Calculated properties

1. PtCu2 (C2/m): optB88-vdW density of states within about 0.2 eV of the Fermi level 0.452 states/eV per atom
2. Ir2InCd (P4/mmm): hybrid DFT (HSE06) density of states within about 0.2 eV of the Fermi level 0.237 states/eV per atom, mean Fermi velocity 9.113 10⁵ m/s, shear modulus (Hill average) 78.53 GPa, Young's modulus (Hill average) 206.9 GPa, elastic constant C11 254.3 GPa, elastic constant C12 161.6 GPa
3. TiNb2Sn (Ama2): DFT (LDA) density of states within about 0.2 eV of the Fermi level 1.569 states/eV per atom
4. ZrTiZn (P4/nmm), on the lattice of ZrTiCu: hybrid DFT (HSE06) density of states within about 0.2 eV of the Fermi level 0.813 states/eV per atom
5. BaHfP2 (R-3m): DFT-PBEsol density of states within about 0.2 eV of the Fermi level 0.190 states/eV per atom, mean Fermi velocity 5.628 10⁵ m/s
6. CoPt2Ni (P2/m), +2.4% biaxial strain in the (001) plane, other dimensions held: HSE12 density of states within about 0.2 eV of the Fermi level 0.344 states/eV per atom, spin polarisation near the Fermi level -21.24 %, largest spin moment on one atom 2.338 μB, energy relative to the unstrained cell 22.91 meV/atom, mean in-plane stress, positive in tension 10.15 GPa
7. CdLaZnIn2 (I4mm): vdW-DF3-opt1 density of states within about 0.2 eV of the Fermi level 0.271 states/eV per atom
8. HfPtNiCu (F-43m): SOGGA density of states within about 0.2 eV of the Fermi level 0.581 states/eV per atom, mean Fermi velocity 5.160 10⁵ m/s